Computed values

Calculations on the gas-phase ligand exchange SnH2(CH3)2 + SiH4 → SnH3(CH3) + SiH3CH3 with ωB97X-D3(BJ) yield a first reactant's reacting Sn–C bond length of 2.13 Å, a MBO(Sn–C) for the reacting bond in the first reactant of 1.03, a Hirshfeld charge q_Sn in reactant 1 of 0.43 e, a length of the reacting Si–H bond in the second reactant of 1.48 Å, a MBO of the reacting Si–H bond in reactant 2 of 0.96 and a q_Hirshfeld(Si) in reactant 2 of 0.29 e.